transition-state theory on rev-vdW-DF2//r2SCAN+rVV10 predicts that bis(cyclopentadienyl)ruthenium adsorbed on amorphous WO3 with 4.1 OH per nm² (a model of tungsten's native oxide) (1.46 nm² cell, gas at 10 Pa) (remark: not checked against measurements; one patch of a glass that a learned potential made) has a log10 θ$_{eq}$ of the intact molecule at 250 °C, neglecting reactions of -5.6.
HSE06 at r2SCAN's lattice gives N substituting for O complexed with Ge substituting for Y in cubic yttrium sesquioxide in No. 206 (charge 0, C1 symmetry, local vibrational mode: the only one found about its light atoms, mainly a stretch of Ge-N) (remark: its lab check passed, but had no case like this; the defect has a further local mode, which wasn't calculated) a vibrational frequency in the harmonic approximation of 711 cm⁻¹.
optB88-vdW//rev-vdW-DF2 predicts that the reaction 14 Mo(s) + Mo(CO)6(g) → 6 Mo2C(s) + 3 MoO2(s) (remark: this method missed its lab check, putting depositions too far uphill) has a ΔE$_{el}$ for the reaction of -13.02 eV, a Gibbs reaction energy at 200 °C, all gases at 1 bar each of -11.33 eV, a Gibbs reaction energy at 300 °C, all gases at 1 bar each of -10.93 eV and a Gibbs reaction energy at 400 °C, all gases at 1 bar each of -10.54 eV.
scalar-relativistic r2SCAN gives an isolated pair of neutral Na and Ar atoms (lowest electronic state found, positive if the Ar end is positive) a dipole moment at a separation of 1.5 Å of 2.46 D, a dipole moment at a separation of 1.6 Å of 2.64 D, a dipole moment at a separation of 1.8 Å of 2.86 D, a dipole moment at a separation of 2 Å of 2.91 D, a dipole moment at a separation of 2.2 Å of 2.81 D and a dipole moment at a separation of 2.4 Å of 2.59 D.
rev-vdW-DF2 predicts that the reaction CH3CHOH* → CH3CHO* + H* on Co(0001) (remark: not checked against measurements) has a ΔE of reaction with adsorbates at infinite separation of -0.64 eV.
PBEsol gives tetragonal CaZn$_{2}$Si$_{2}$ in No. 139 (r2SCAN structure) an average carrier speed at the Fermi level of 8.54 ×10⁵ m/s.
r2SCAN predicts that an O atom (bonded to 2 In and 2 Zn; 3.02 Å from the defect) at an O vacancy holding one H (charge +1; as H on metal; the missing O was bonded to 1 In and 2 Ga; nearest metals Ga at 1.7 Å, In at 2.2 Å, Ga at 2.5 Å, Zn at 3.0 Å and Ga at 3.5 Å) in amorphous InGaZnO4 of low density (5.53 g/cm³) (remark: such values missed their lab check; a learned potential made the glass) has a ¹⁷O quadrupolar coupling constant C_Q of -4.36 MHz and an electric field gradient asymmetry parameter of 0.31.
HSE06-D3(BJ)//r2SCAN+rVV10 gives the reaction O-H* + CoCp2 → O-Co(C5H5)* + CpH (CoCp2 = bis(cyclopentadienyl)cobalt) at a full inhibitor layer of (dimethylamino)trimethylsilane (bound by SiMe3(NMe2) + H* → SiC3H9* + C2H7N; 2.8 per nm²), less one molecule per cell, on amorphous SiO$_{2}$ with 4.1 OH/nm² (1.45 nm² cell) (remark: not checked against measurements; one patch of a glass that a learned potential made; the slab has a lower form) a saddle-point energy relative to the isolated reactants of 0.86 eV, an activation barrier relative to the adsorbed state of 1.63 eV, a transition-state destabilization by the inhibitor (positive if raised), inhibited minus uninhibited surface at their respective best sites of 0.72 eV and a reaction energy from the separated reactants to the adsorbed products of 0.25 eV.
PBE0-D3(BJ)/SMD//B3LYP-D4 predicts that the aqueous cleavage of the Si-H bond of SiH(SiH3)2-H (a cluster model of silicon) by HF with HCl (3 further explicit waters, etchant at 1 mol/L, its parts already together, direct path with no adduct) (remark: this method missed its lab check) has a Gibbs free energy of association of the separated reactants into the reactant complex at 25 °C of 29.9 kJ/mol, a Gibbs free energy of activation for Si–F bond formation, Si–H bond cleavage and 3 H transfers at 25 °C relative to the separated reactants of 93.5 kJ/mol and a Gibbs free energy of the product complex relative to the separated reactants at 25 °C of -28.1 kJ/mol.
r2SCAN+rVV10 gives the reaction Cl* + H* → HCl(g) (recombinative desorption) at the two atoms of the upper terrace's last dimer (Si-Cl and Si-H) on 2×1-reconstructed Si(001) with rebonded SB steps, otherwise H-terminated (4.73 nm² cell) (remark: this method missed its lab check on barriers; a bare dimer is flat rather than buckled in some state) an activation energy barrier (E$_{a}$) of 2.72 eV, an activation energy of the reverse reaction starting from the adsorbed products of 0.03 eV and an overall barrier height, largest energy difference between any state and a later, higher one, counting desorption of 2.94 eV.
DD-RSH-CAM predicts that Y substituting for As in monoclinic diarsenic triselenide in No. 14 (on the 4e site with 3 Se neighbours at a mean 2.42 Å) (remark: this charge state isn't settled) has a d$_{min}$(Y–Se), q = +2 of 2.78 Å, an Y off-site displacement, q = +2 of 1.24 Å, a d$_{min}$(Y–Se), q = 0 of 2.78 Å, an Y off-site displacement, q = 0 of 0.72 Å, a d$_{min}$(Y–Se), q = -2 of 2.80 Å and an Y off-site displacement, q = -2 of 0.73 Å.
r2SCAN gives B trapped at a vacancy of Al in Ni3Al in Pm-3m (B next to 8 Ni, including the vacancy's formation, B taken from α-rhombohedral B, removed Al referred to the pure element) (remark: not checked against measurements; run without spin, though r2SCAN would give the crystal moments) an E$_{sol}$ (no ZPE) of 2.50 eV.
LAK with a full core hole on r2SCAN geometries gives an O atom (neighbours In at 2.09 Å (which has 5 O), In at 2.12 Å (5 O), In at 2.21 Å (6 O)) in amorphous-phase In$_{2}$O$_{3}$ (defect-free, quenched sample 3, 1 eV broadening, energy scale calibrated to ZnO's measured peak) (remark: such values missed their lab check; a learned potential made the glass) a leading-edge position of the O K-edge XAS at σ$_{abs}$ = 0.25 Mb of 530.78 eV, a spectral centroid E$_{c}$ of the oxygen K-edge absorption in the range 528 to 548 eV of 537.65 eV, a X-ray absorption peak energy E$_{p}$ (O K edge, 1st of 2 peaks) of 533.4 eV and an energy of the 2nd of 2 peaks in the O K-edge XANES of 536.1 eV.
r2SCAN gives 1/2[1$\bar{1}$0](111) slip in cubic aluminium antimonide in No. 216 (in the shuffle set, under 2% tensile biaxial strain in the plane) a modulus of the Burgers vector for this slip of 4.456 Å.
r2SCAN+rVV10//rev-vdW-DF2 gives BC* → B* + C* on TaSi$_{2}$(10$\bar{1}$2) (Si-terminated) (remark: the same calculation in rev-vdW-DF2 missed its lab check) an E$_{a}$ from the adsorbed reactant of 1.66 eV.
r2SCAN+rVV10 gives initially clean monoclinic HfO$_{2}$($\bar{1}$11) with 0.8 O per nm² each replaced by 2 F (1.31 nm² cell) (remark: from a provisional projection) a mean ICOHP of the intact Hf–O back bonds before modification, for surface Hf bonded to 1 F of the added atoms of -4.35 eV and an average Hf-O back-bond ICOHP after surface modification (unbroken bonds, surface Hf with 1 added F) of -4.48 eV.
optB88-vdW//rev-vdW-DF2 predicts that the SiH$_{4}$ adsorbate on a Ni/Si-terminated NiSi(010) slab (bulk axes b < a < c) (remark: the same calculation in rev-vdW-DF2 missed its lab check on binding energies; some starts fell apart, so it may be short-lived) has a harmonic ΔG$_{ads}$ at 200 °C, 10 Pa of 0.45 eV, a harmonic ΔG$_{ads}$ at 300 °C, 10 Pa of 0.69 eV and a harmonic ΔG$_{ads}$ at 400 °C, 10 Pa of 0.92 eV.
r2SCAN predicts that an O atom (bonded to 1 In and 3 Zn at 1.96 to 2.22 Å) in amorphous multicomponent oxide with In, Ga and Zn cations in a mole ratio of 1:1:4 (defect-free, quenched sample 2) (remark: such values missed their lab check; a learned potential made the glass) has a ¹⁷O quadrupolar coupling constant C_Q of -2.97 MHz and an electric field gradient asymmetry parameter of 0.52.
transition-state theory on r2SCAN+rVV10 gives the reaction [C6H6N]* + Ru(PhEt)(Et-chd) → [C6H6N]Ru(PhEt)* + Et-chd (Ru(PhEt)(Et-chd) = (1-ethyl-1,4-cyclohexadiene)(ethylbenzene)ruthenium) at a full inhibitor layer of aniline (bound by aniline → C6H6N* + ½ H2; 4.5 per nm²), less one molecule per cell, on bare TiN(100) surface (1.78 nm² cell, gas at 10 Pa) (remark: not checked against measurements; from a constrained structure, not a true saddle; with estimated vibrations) a log10(k_−1/s⁻¹) for the reverse step at 250 °C of 3.5 and a decadic logarithm of the reaction probability per incident molecule at 250 °C of -20.1.
CCSD(T)//ωB97X-D3(BJ) predicts that the gas-phase ion-pair formation e⁻ + Ge(SH)4 → Ge(SH)3⁺ + SH⁻ + e⁻ (remark: not checked against measurements) has a thermochemical threshold at 0 K of 7.85 eV.
r2SCAN+rVV10 gives near-interface Si dangling bond (back bonds: 2 N, 1 O) in Si$_{2}$N$_{2}$O on Si(001) (3.4 Å into the amorphous Si2N2O from interface 2, total charge 0, reaction: Si• + H2 → Si-H + H) (remark: one path at one site in one model; the released atom ends up bonded, not free; not checked against measurements) an energy barrier from the initial state to the transition state of 0.79 eV.
ωB97M-V//ωB97X-D3(BJ) gives Al(CH$_{3}$)$_{2}$Cl + Si$_{2}$H$_{6}$ → Al(SiH$_{3}$)(CH$_{3}$)$_{2}$ + SiH$_{3}$Cl (silylation, gas phase) (remark: not checked against measurements) a ΔH of reaction at 298 K of 84.4 kJ/mol, a free enthalpy of reaction Δ$_{r}$G at 100 °C and 1 bar of 79.8 kJ/mol, a free enthalpy of reaction Δ$_{r}$G at 200 °C and 1 bar of 79.1 kJ/mol, a free enthalpy of reaction Δ$_{r}$G at 300 °C and 1 bar of 78.5 kJ/mol and a free enthalpy of reaction Δ$_{r}$G at 400 °C and 1 bar of 78.0 kJ/mol.
transition-state theory on r2SCAN+rVV10 gives H2 adsorbed on a full inhibitor layer of (dimethylamino)trimethylsilane (bound by SiMe3(NMe2) + H* → SiC3H9* + C2H7N; 2.0 per nm²) on OH- and NH-terminated β-Si$_{3}$N$_{4}$(0001) (6.0 OH/nm², 6.0 NH/nm²) (1.50 nm² cell, gas at 10 Pa) (remark: this method missed its lab check on layers' densities and losses; the slab has a lower form) a log10 θ$_{eq}$ of the intact molecule at 250 °C, neglecting reactions of -7.1.
HSE06 gives C substituting for Al in CuAu-I Ga$_{0.5}$Al$_{0.5}$As (an ordered alloy) (remark: this method missed its lab check) a highest stable defect charge state of 1 e and a q$_{min}$ (lowest stable charge state) of -1 e.